At the r²SCAN level, the hafnium tin nitride Hf<sub>3</sub>Sn<sub>3</sub>N<sub>8</sub> (P-6) shows a lowest zone-centre optic mode frequency (negative when imaginary) of 53.43 1/cm.
According to GFN1-xTB (tight binding), hcp Sn (P63/mmc) has a lowest zone-centre optic mode frequency (negative when imaginary) of 92.92 1/cm.
At the GGA-PBE level, hcp gold (P6<sub>3</sub>/mmc) (+1% biaxial strain in the (11-20) plane, other dimensions held) shows a lowest zone-centre optic mode frequency (negative when imaginary) of 32.50 1/cm.
According to GGA-PBEsol, tungsten monophosphide (P-6m2) (on the lattice of NbP) has a lowest zone-centre optic mode frequency (negative when imaginary) of 332.1 1/cm.